At the HSE06 on r2SCAN geometries level, an O atom (bonded to 1 In, 1 Ga and 1 Zn; to 2 In, 1 Ga and 1 Zn without the defect; 2.99 Å from the defect) at interstitial H (charge -1; as a hydroxyl; nearest metals Ga at 2.3 Å, Ga at 2.5 Å, Zn at 2.8 Å, In at 2.9 Å and In at 3.0 Å) in non-crystalline InGaZnO₄ (remark: such values missed their lab check; a learned potential made the glass; it may ionize in a larger cell; metals trap two of the electrons, and in HSE06 such forms are almost never as stable as charge +1; includes a lasting rearrangement of the glass) shows a quadrupole coupling C_Q of ¹⁷O of 5.01 MHz.